First-principles data

monoclinic HfO2 in P21/c, Ca on Hf's site next to interstitial Cu, charge -1 / r2SCAN meta-GGA (remark: such values missed their lab check, which had only other elements) / initial-state Hf 4f binding-energy shift from the perfect crystal (one atom 3.2 Å from the defect's centre) -0.26 eV / initial-state Hf 4f binding-energy shift from the perfect crystal (one atom 3.6 Å from the defect's centre) -0.16 eV / initial-state Hf 4f binding-energy shift from the perfect crystal (one atom 4.0 Å from the defect's centre) -0.37 eV